Calculated properties

Within DFT-r2SCAN, Pr6MoO12 (space group R-3) is found to have a ΔEf of -3.32 eV/atom.